First-principles data

Compound & Space group & System & Method & Remark & Ionization energy [eV] \\
\hline
CoAs2O6 & P-31m & (10-11) surface, 9.1 Å film & hybrid DFT (HSE06) & not the ground state & 8.34 \\